gallium nitride (GaN), P_N-P_N, charge +1, spin 1/2, about Cs symmetry, nucleus: Ga with 4 N at 1.94 to 1.96 Å, 3.3 Å from the atom with the most spin, mean of 2 alike / r2SCAN on HSE06 geometries (remark: this charge is never the stable one; the isotropic part lacks core polarization; in a test radical the isotropic part was over 25% off the all-electron value) / isotropic ⁶⁹Ga hyperfine coupling a -8.98 MHz / axial ⁶⁹Ga hyperfine coupling b (A∥ = a + 2b) 1.02 MHz